Computed values

r2SCAN run on MgNiSn3 [C2/m, No. 12] finished: imaginary dielectric function ε_2 (interband only) at 3 eV = 18, imaginary dielectric function ε_2 (interband only) at 5 eV = 4.9
r2SCAN run on CoNi3 [P63/mmc] finished: imaginary dielectric function ε_2 (interband only) at 3 eV = 11, imaginary dielectric function ε_2 (interband only) at 5 eV = 3.8
r2SCAN run on Hf2OsH2 [I4/mmm, No. 139] finished: imaginary dielectric function ε_2 (interband only) at 0.5 eV = 39, imaginary dielectric function ε_2 (interband only) at 0.75 eV = 27, imaginary dielectric function ε_2 (interband only) at 1 eV = 17, imaginary dielectric function ε_2 (interband only) at 1.25 eV = 8.9, imaginary dielectric function ε_2 (interband only) at 1.5 eV = 9.0, imaginary dielectric function ε_2 (interband only) at 2 eV = 13
r2SCAN run on La2Mg4RhPt [Amm2] finished: imaginary dielectric function ε_2 (interband only) at 0.5 eV = 61, imaginary dielectric function ε_2 (interband only) at 0.75 eV = 43, imaginary dielectric function ε_2 (interband only) at 1 eV = 29, imaginary dielectric function ε_2 (interband only) at 1.25 eV = 22, imaginary dielectric function ε_2 (interband only) at 1.5 eV = 22, imaginary dielectric function ε_2 (interband only) at 2 eV = 21
r2SCAN run on V3Cu2N [P4_132, No. 213] finished: imaginary dielectric function ε_2 (interband only) at 3 eV = 14, imaginary dielectric function ε_2 (interband only) at 5 eV = 9.7
r2SCAN run on Ca3Cu4Si4 [Immm] finished: imaginary dielectric function ε_2 (interband only) at 3 eV = 7.4, imaginary dielectric function ε_2 (interband only) at 5 eV = 7.5
r2SCAN run on Sc4ZnIn3 [P4/mmm] finished: imaginary dielectric function ε_2 (interband only) at 3 eV = 14, imaginary dielectric function ε_2 (interband only) at 5 eV = 10
r2SCAN run on NiAgZn2 [R-3m] finished: imaginary dielectric function ε_2 (interband only) at 3 eV = 17, imaginary dielectric function ε_2 (interband only) at 5 eV = 5.2
r2SCAN run on ScRh4Al3 [P4/mmm, No. 123] finished: imaginary dielectric function ε_2 (interband only) at 3 eV = 11, imaginary dielectric function ε_2 (interband only) at 5 eV = 9.4
r2SCAN run on Ba4Sn5Ge2 [P2/m, No. 10] finished: imaginary dielectric function ε_2 (interband only) at 0.5 eV = 45, imaginary dielectric function ε_2 (interband only) at 0.75 eV = 39, imaginary dielectric function ε_2 (interband only) at 1 eV = 27, imaginary dielectric function ε_2 (interband only) at 1.25 eV = 20, imaginary dielectric function ε_2 (interband only) at 1.5 eV = 19, imaginary dielectric function ε_2 (interband only) at 2 eV = 15
r2SCAN run on CaMg2Al9 [R-3m, No. 166] finished: imaginary dielectric function ε_2 (interband only) at 3 eV = 11, imaginary dielectric function ε_2 (interband only) at 5 eV = 2.5
r2SCAN run on Pt2HfGa [P6_3/mmc, No. 194] finished: imaginary dielectric function ε_2 (interband only) at 0.5 eV = 28, imaginary dielectric function ε_2 (interband only) at 0.75 eV = 16, imaginary dielectric function ε_2 (interband only) at 1 eV = 8.1, imaginary dielectric function ε_2 (interband only) at 1.25 eV = 13, imaginary dielectric function ε_2 (interband only) at 1.5 eV = 18, imaginary dielectric function ε_2 (interband only) at 2 eV = 11
r2SCAN run on SrAgZnAl2 [Imm2, No. 44] finished: imaginary dielectric function ε_2 (interband only) at 0.5 eV = 45, imaginary dielectric function ε_2 (interband only) at 0.75 eV = 31, imaginary dielectric function ε_2 (interband only) at 1 eV = 17, imaginary dielectric function ε_2 (interband only) at 1.25 eV = 20, imaginary dielectric function ε_2 (interband only) at 1.5 eV = 20, imaginary dielectric function ε_2 (interband only) at 2 eV = 15
r2SCAN run on Sr2Au3InAl4 [P-4m2] finished: imaginary dielectric function ε_2 (interband only) at 3 eV = 8.9, imaginary dielectric function ε_2 (interband only) at 5 eV = 5.5
r2SCAN run on TaRu5 [Cmmm, No. 65] finished: imaginary dielectric function ε_2 (interband only) at 0.5 eV = 127, imaginary dielectric function ε_2 (interband only) at 0.75 eV = 99, imaginary dielectric function ε_2 (interband only) at 1 eV = 71, imaginary dielectric function ε_2 (interband only) at 1.25 eV = 50, imaginary dielectric function ε_2 (interband only) at 1.5 eV = 47, imaginary dielectric function ε_2 (interband only) at 2 eV = 39
r2SCAN run on La8RuAl2 [C2/m, No. 12] finished: imaginary dielectric function ε_2 (interband only) at 0.5 eV = 74, imaginary dielectric function ε_2 (interband only) at 0.75 eV = 56, imaginary dielectric function ε_2 (interband only) at 1 eV = 45, imaginary dielectric function ε_2 (interband only) at 1.25 eV = 38, imaginary dielectric function ε_2 (interband only) at 1.5 eV = 33, imaginary dielectric function ε_2 (interband only) at 2 eV = 25